Calculated properties

RPBE gives a single adatom of Cu on Mo(110) with one quarter of its top-layer sites taken by Ge (remark: not checked against measurements; the added element's arrangement is assumed) an adatom migration barrier for hopping in the most favorable direction of 0.461 eV and an E_exch, barrier for swapping with a top-layer atom of 0.791 eV.
DFT (PBEsol) gives a single adatom of Cu on Ru(0001) with one quarter of its top-layer sites taken by Bi (remark: not checked against measurements; the clean slab's structure differs between functionals; the added element's arrangement is assumed) an adatom migration barrier for hopping in the most favorable direction of 0.663 eV and an E_exch, barrier for swapping with a top-layer atom of 0.814 eV.
r2SCAN+rVV10 gives an isolated W adatom on a pseudomorphic Ti monolayer on Ta(110) (remark: not checked against measurements; the program warned about an electronic state; the added element's arrangement is assumed) an adatom migration barrier for hopping in the most favorable direction of 0.445 eV and an E_exch, barrier for swapping with a top-layer atom of 0.834 eV.
DFT (PBEsol) gives a single Co adatom on Cu(111) (remark: the same calculation in r2SCAN+rVV10 missed its lab check on barriers) an adatom migration barrier for hopping in the most favorable direction of 0.050 eV.